{"formula": "W on Ga's site with added H near the interface of amorphous SiO2 on amorphous InGaZnO4", "case": "6.1 Å into the amorphous InGaZnO4 from interface 1", "xc": "hybrid DFT (HSE06)", "remark": "one site in one model; the glass itself may hold the carrier; the passivant doesn't stay bonded at the defect; includes a wider rearrangement of the stack; an unsure charge correction; this method missed its lab check", "transition level above valence band of amorphous InGaZnO4 (+4/+3) [eV]": 2.47}
{"formula": "vacant O site near the boundary between non-crystalline Al₂O₃ and non-crystalline InGaZnO₄", "case": "5.1 Å into the amorphous Al2O3 from interface 1, at a site bonded to 4 Al", "xc": "DFT (r2SCAN)", "remark": "one site in one model; one charge is only metastable; the same calculation in HSE06 missed its lab check", "transition level above valence band of amorphous InGaZnO4 (+1/0) [eV]": 2.50}